Within PBEsol+D3(BJ), ε-InSe is found to have a Voigt–Reuss–Hill shear modulus of 18.17 GPa, a Young's modulus (Voigt–Reuss–Hill average) of 46.51 GPa, a total energy with respect to the P63/mmc structure of -2.07 meV per atom and a polycrystalline Poisson's ratio ν (Hill average) of 0.280.

Cd3Zn2STe4 (space group Cm) was studied in PET-OMat-S (machine-learned potential), where its Voigt–Reuss–Hill shear modulus equals 17.30 GPa, its Young's modulus (Voigt–Reuss–Hill average) equals 45.34 GPa, its polycrystalline Poisson's ratio ν (Hill average) equals 0.310, its longitudinal sound velocity v_l (polycrystalline) equals 3.425 km s⁻¹, its S-wave velocity of the polycrystalline material equals 1.796 km s⁻¹ and its elastic-constant Debye temperature T_D equals 189.8 K.